Simulation summary

With r2SCAN+U, we obtain for Li2Cu2CoO5 (C2/m) a calculated energy gap of 0.00 eV.
With r2SCAN+rVV10, we obtain for rhombohedral CsK2P11 (R32) a cell volume per atom of 30.4 Å³/atom.